First-principles data

compound & symmetry & case & method & remark & result \\
\hline
tetragonal Sc₂NiIn & P4/mmm & (110) surface plane, t_film = 4.5 Å & DFT-PBEsol & - & surface energy γ 1.2 J m-2 \\
tetragonal NiRhAgCu₃ & I4/mmm & - & PBEsol+DMFT & - & theoretical E_gap 0.0 eV \\
CaNiRuGe2 & I-4m2 & (100) surface, 8.0 Å film & vdW-DF-C09 & doubtful: it includes the strain energy of another functional's geometry & surface energy γ 1.8 J m-2 \\
tetragonal Cd₂GeSe₄ & I-4 & neutral native cadmium interstitial, 35-atom supercell, referenced to the pure elements & SevenNet-0 (machine-learned potential) & - & formation energy -0.8 eV \\
tetragonal rutile VO₂ & - & molybdenum substituting for vanadium, substituted fraction x = 1/8 & DFT-PBEsol & - & DOS near E_F (about ±0.4 eV) 0.551 states/eV per atom; spin polarisation of the electronic states near the Fermi level 51.89 %; net spin magnetization integrated over the cell 8.254 μ_B; maximum local spin moment 0.958 μ_B \\
GeSi5 & R3 & neutral Ge-on-Si antisite (site 6 of 6), 48-atom cell & r2SCAN0 & - & theoretical maximum bandgap in the neighbourhood of the Fermi energy 1.678 eV; theoretical gap between the highest occupied and lowest unoccupied levels 1.678 eV \\
tetragonal Pt₅PdCu₄ & P4/mmm & (110) surface plane, t_film = 7.7 Å & r2SCAN+SOC & doubtful: it includes the strain energy of another functional's geometry & surface energy γ 2.0 J m-2 \\
monoclinic YAg₇Al₅ & C2 & - & optB88-vdW & - & DOS near E_F (about ±0.4 eV) 0.298 states/eV per atom \\
MgPb7Se8 & C2/m & Sb substituting for Se (site 4 of 4), 12.5% Sb & DFT-HSE06 & - & theoretical maximum bandgap in the neighbourhood of the Fermi energy 0.344 eV; theoretical gap between the highest occupied and lowest unoccupied levels 0.000 eV \\
cubic NaCaP & F-43m & - & DFT-r2SCAN & - & formation energy per atom -1.0 eV per atom \\
triclinic Sc₃Hf₄Zr₄ & P-1 & - & SG4 & - & DOS near E_F (about ±0.4 eV) 1.422 states/eV per atom \\
orthorhombic CaMg₂Ir & Cmcm & (110) surface plane, t_film = 11.7 Å & v2-sregTM & - & theoretical E_gap 0.0 eV \\
orthorhombic Pt₃Ni & Pmmm & (110) surface plane, t_film = 4.4 Å & DFT (LDA) & - & workfunction 5.7 eV \\
tetragonal CaRh₂Al₂ & P4/mbm & - & DFT-HSE06 & doubtful: it includes the strain energy of another functional's geometry & formation energy per atom -1.0 eV per atom \\
orthorhombic HfZrCuSi₄ & Cmcm & (001) surface plane, t_film = 3.7 Å & DFT-HSE06 & - & theoretical E_gap 0.0 eV \\
triclinic Sc₃S₄ & P-1 & bromine substituting for sulfur (5-fold site), substituted fraction x = 1/16 & MACE-MPA-0 (machine-learned potential) & - & substitution energy 1.2 eV \\
monoclinic VO₃ & C2/m & phosphorus substituting for oxygen (site 3 of 6), P doping level: 8.33% & HSE12s & - & theoretical maximum bandgap in the neighbourhood of the Fermi energy 1.275 eV; theoretical gap between the highest occupied and lowest unoccupied levels 1.275 eV; net spin magnetization integrated over the cell 3 μ_B; maximum local spin moment 1.498 μ_B \\
triclinic Ca₄TiN₄ & P-1 & scandium substituting for titanium, substituted fraction x = 1/4 & DFT-PBEsol & - & substitution energy 2.4 eV \\
orthorhombic SrMg₂O₃ & Immm & (010) surface plane, t_film = 8.3 Å & DFT-r2SCAN & - & ionization potential (IP) 4.6 eV \\
orthorhombic Ti₃AlO & Cmcm & neutral vacancy on the aluminum sublattice, 30-atom supercell, referenced to the pure elements & DFT-HSE06 & doubtful: it includes the strain energy of another functional's geometry & formation energy 3.1 eV \\
rhombohedral ordered Sn₀.₂₅Ge₀.₇₅ & R3m & (11-20) surface plane, 6.3 Å thick hydrogen-passivated film & DFT-PBEsol & - & excess energy per unit surface area vs. the bulk and free H₂ molecules 0.358 J m-2 \\
TiTa2NbC4 & P4mm & Sc substituting for Ta (site 1 of 2), 1 in 8 & DFT-r2SCAN & - & a-axis length 3.146 Å; c-axis lattice parameter 8.883 Å; average bond length at the dopant site (6 nearest neighbors) 2.254 Å; volume change per atom 0.473 % \\
monoclinic Zr₅TaSb₂ & C2/c & arsenic substituting for antimony, substituted fraction x = 1/8 & DFT-HSE06 & - & substitution energy -0.3 eV \\
AuGaSe2 & Cc & neutral Au vacancy, 32-atom cell & DFT-PBEsol & - & average outward movement of the atoms coordinating the defect site -0.278 Å; maximum change in position of a host atom 0.422 Å \\
monoclinic Pb₂SeO₄F₂ & C2/c & (001) surface plane, t_film = 8.3 Å & DFT-r2SCAN & - & theoretical E_gap 4.2 eV \\
SbBrCl3 & P1 & neutral Cl vacancy (site 4 of 6), 30-atom cell & RS-DDH & doubtful & theoretical maximum bandgap in the neighbourhood of the Fermi energy 2.034 eV \\
monoclinic ScSbSe₃ & P2₁/m & isolated sheet, 1 monolayer & HISS & - & conduction band minimum below the vacuum level 4.4 eV \\
hexagonal ZrCr₃Mo₃P₄ & P-6m2 & - & PBEsol+DMFT & - & maximum dynamically screened moment of a d shell in the paramagnetic state 0.972 μ_B; largest instantaneous d-shell moment m_inst 2.191 μ_B; effective mass enhancement 1.810 \\
tetragonal MgHf₂Ni₂ & P4/mbm & (100) surface plane, t_film = 14.4 Å & r2SCAN+rVV10 & - & surface energy γ 2.3 J m-2 \\
trirutile MgBi₂O₆ & - & lead substituting for bismuth, Pb doping level: 25% & MS0 & - & net spin magnetization integrated over the cell 0.938 μ_B; maximum local spin moment 0.102 μ_B \\
τ4-FeAl₃Si₂ & Pbcn & zinc substituting for aluminum (10-fold site), substituted fraction x = 1/12 & rMS-RPBEl & - & substitution energy 0.3 eV \\
monoclinic MnNiS₄ & C2/m & - & r2SCAN+rVV10 & - & formation energy per atom -0.6 eV per atom \\